Simulation summary

Q: What does revTPSS give for KAlSe2 (space group I4/mcm) (+1.2% biaxial strain in the (001) plane) (remark: doubtful)?
A: The direction-averaged hole mass mh (harmonic mean) is 0.816 mₑ.

Task: estimate the DFT (r2SCAN) result for Li2TlGaSe4 (space group I-42m) (+3% shear strain between [001] and [110]).
Answer: direction-averaged hole mass mh (harmonic mean) 0.403 mₑ, total energy per atom referenced to zero strain 1.174 meV per atom and shear stress τ 0.584 GPa

Task: estimate the DFT (PBEsol) result for CuGeSiP3 (space group Cc) (remark: doubtful: the gap is so narrow that the bands may be inverted).
Answer: direction-averaged hole mass mh (harmonic mean) 0.380 mₑ

Q: What does DFT (PBEsol) give for Sr5Bi2OS (space group P4/mmm)?
A: The direction-averaged hole mass mh (harmonic mean) is 0.166 mₑ, the Voigt–Reuss–Hill shear modulus is 27.92 GPa, the Young's modulus (Voigt–Reuss–Hill average) is 68.69 GPa, the elastic constant C11 is 85.80 GPa and the elastic constant C12 is 18.78 GPa.

Task: estimate the r²SCAN+rVV10 result for SnO (space group I4/m) (-1.2% biaxial strain in the (100) plane).
Answer: direction-averaged hole mass mh (harmonic mean) 0.841 mₑ, total energy per atom referenced to zero strain 1.202 meV per atom and average in-plane stress (tensile positive) -0.622 GPa

Task: estimate the DFT (PBEsol) result for vacancy-ordered double perovskite Rb2PtCl6 (+0.5% biaxial strain in the (001) plane) (remark: doubtful).
Answer: direction-averaged hole mass mh (harmonic mean) 2.599 mₑ

Q: What does GLLB-SC give for MgZn5S6 (space group P3m1)?
A: The direction-averaged hole mass mh (harmonic mean) is 0.563 mₑ.

Task: estimate the DFT (LDA) result for PbTiAs2O8 (space group C2/m).
Answer: direction-averaged hole mass mh (harmonic mean) 0.870 mₑ and optical transition energy (median) 6.466 eV

Q: What does DFT (r2SCAN) give for Mg3HgSSe3 (space group Pm)?
A: The direction-averaged hole mass mh (harmonic mean) is 0.484 mₑ and the optical transition energy (median) is 6.241 eV.

Q: What does DFT (PBEsol) give for Al6AsP5 (space group Cm) (-1% uniaxial strain along [001])?
A: The direction-averaged hole mass mh (harmonic mean) is 0.367 mₑ, the total energy per atom referenced to zero strain is 0.801 meV per atom and the uniaxial stress σ (positive in tension) is -1.189 GPa.

Q: What does DFT (PBEsol) give for CsNa2TaSe4 (space group I-42m)?
A: The direction-averaged hole mass mh (harmonic mean) is 1.281 mₑ.

Q: What does DFT (r2SCAN) give for Cd4ZnHgS6 (space group P1)?
A: The direction-averaged hole mass mh (harmonic mean) is 0.335 mₑ.